Task: estimate the DFT (r2SCAN) result for monoclinic Cu₁₁Ag₉ (#8).
Answer: shear modulus 28 GPa and Young modulus 77 GPa

Task: estimate the DFT (r2SCAN) result for Ag2InGaTe2Se2 (C2).
Answer: ΔH_f -0.43 eV/atom

Q: What does r2SCAN+rVV10 give for the (100) face of monoclinic Zn₂TeO₅ (#15)?
A: The depth of the conduction band minimum below the vacuum level in semilocal DFT is 5.53 eV and the E_vac − E_VBM (semilocal DFT) is 7.62 eV.

Task: estimate the the study of a defect (r2SCAN, against HSE06's band edges) result for interstitial H (Hᵢ) in orthorhombic yttrium tungstate.
Answer: defect formation energy E_f (E_F at midgap, most favorable chemical potentials) 0.85 eV

Task: estimate the r2SCAN+rVV10 result for monoclinic K₃Nb₆SBr₁₇ (#15).
Answer: atomic volume 27.5 A^3/atom

Task: estimate the DFT (r2SCAN) result for the (10-11) face of trigonal dititanium nitride (Ti₂N) (#162).
Answer: E_surf 2.40 J/m2

Task: estimate the DFT (r2SCAN) result for MnIn31O32 (I4mm).
Answer: ΔH_f -1.54 eV/atom

Q: What does r2SCAN+rVV10 give for La2GaGe2 (Immm)?
A: The shear modulus is 38 GPa and the Young modulus is 96 GPa.